* breaking of the silicon–silicon bond in Si(OH)₃-Si(SiH₃)₂GeH₃ (a molecular model of SiGe) by the OH⁻ ion in water, associative attack at 1 molar etchant, with 3 more water molecules included explicitly: ωB97M-V/SMD//B3LYP-D4 (remark: this method missed its lab check; the change with temperature is unreliable) maximum Gibbs energy rise from the reactants or any minimum to a later transition state at 80 °C 55.1 kJ mol⁻¹, log10(k_Eyring/s⁻¹) per bond at 80 °C with 1 mol/L etchant 4.7
* the aqueous cleavage of the Si-N bond of SiF3-N(SiH3)2 (a cluster model of silicon nitride) by HF2⁻, 4 further explicit waters, etchant at 1 mol/L, associative path: ωB97M-V/SMD//B3LYP-D4 (remark: this method missed its lab check; the change with temperature is unreliable; ωB97M-V's Si-N barriers are far below those from measured etch rates) maximum Gibbs energy rise from the reactants or any minimum to a later transition state at 80 °C 32.5 kJ mol⁻¹, log10(k_Eyring/s⁻¹) per bond at 80 °C with 1 mol/L etchant 8.1
* aqueous cleavage of the Si-N bond of Si(OSi(OH)3)(OH)2-NHSiH3 (a cluster model of nitride with silica on it) by F⁻ with NH4⁺, extra explicit H2O: 3, etchant: 1 mol/L, preassociated, mechanism: associative: ωB97M-V/SMD//B3LYP-D4 (remark: this method missed its lab check; the change with temperature is unreliable; ωB97M-V's Si-N barriers are far below those from measured etch rates) maximum Gibbs energy rise from the reactants or any minimum to a later transition state at 80 °C 51.5 kJ mol⁻¹, log₁₀(k_TST/s⁻¹) per bond (80 °C, [preassociated etchant] = 1 M) 5.2
* hydrolysis of the Si–N bond in the silicon nitride cluster model Si(OH)₃-NHSiH₃ by water in aqueous solution, associative mechanism, in pure water, 6 extra water molecules treated explicitly: ωB97M-V/SMD//B3LYP-D4 (remark: this method missed its lab check; the change with temperature is unreliable; ωB97M-V's Si-N barriers are far below those from measured etch rates) maximum Gibbs energy rise from the reactants or any minimum to a later transition state at 80 °C 82.1 kJ mol⁻¹, log₁₀(k_TST/s⁻¹) per bond (pure H₂O, 80 °C) 0.7, maximum Gibbs energy rise from the reactants or any minimum to a later transition state at 160 °C 98.3 kJ mol⁻¹, log₁₀(k_TST/s⁻¹) per bond (pure H₂O, 160 °C) 1.1